First-principles data

Calculations on Mo(PhEt)2 adsorbed on Mo(110) precovered with 9.1 CO per nm² (1.75 nm² cell, PhEt: ethylbenzene) with rev-vdW-DF2 (remark: this method missed its lab check on clean surfaces; includes a transfer of charge that depends on the cell, and is probably overstated) yield an adsorption energy ΔE_ads (exothermic negative) of -2.04 eV. With optB88-vdW//rev-vdW-DF2, we obtain for CH3 on CH2CHCHCH2-precovered Ru(0001) (2.0 CH2CHCHCH2/nm²) (1.02 nm² of surface per periodic cell) (remark: the same calculation in rev-vdW-DF2 missed its lab check on clean surfaces) an adsorption energy ΔE_ads (exothermic negative) of -2.15 eV and a coverage-induced change in adsorption energy from the clean surface (positive if weaker) of 0.19 eV.